First-principles data

With hybrid DFT (HSE06), we obtain for Pd5Se4 (P21/c) (remark: doubtful: it includes the strain energy of another functional's geometry) a ΔE_f of -0.40 eV/atom.
With DFT (r2SCAN), we obtain for NaLiH2S2 (C2) an a-axis length of 5.763 Å, a cell length b of 5.758 Å and a c of 6.665 Å.
With DFT (r2SCAN), we obtain for the (101) surface of Cs2IrCl4Br2 (I4/mmm) (11.9 Å film) a largest atomic spin magnetic moment of 0.612 μB.
Calculations on the (11-20) surface of VS (P-6m2) (6.2 Å film) with DFT (PBEsol) yield a net magnetic moment μ of 0.41 μB/atom.
Calculations on the (110) surface of Co2Pt (I4/mmm) (5.6 Å film) with DFT (r2SCAN) yield a calculated E_gap of 0.00 eV.
Calculations on the neutral point defect V_Sn in Ag2SnTe3 (Cc) (36-atom cell) with DFT (LDA) yield a calculated highest occupied to lowest unoccupied eigenvalue gap of 0.000 eV.
Calculations on the (11-20) surface of ZrTiNb2N4 (P3m1) (6.0 Å film) with hybrid DFT (HSE06) yield a workfunction of 3.68 eV.
Calculations on the point defect Pb_Ge in ScGe (Pnma) (6.25% Pb) with DFT (r2SCAN) yield an average DOS within approximately ±0.4 eV of the Fermi level of 0.465 states/eV per atom.